Simulation summary

alpha-alumina (R-3c, no. 167), Na_Al, charge 0, spin 1, about C1 symmetry | PBEsol on HSE06 geometries | spin population summed over all Al atoms -0.01 electrons | spin population summed over all Na atoms 0.02 electrons | spin population summed over all O atoms 1.99 electrons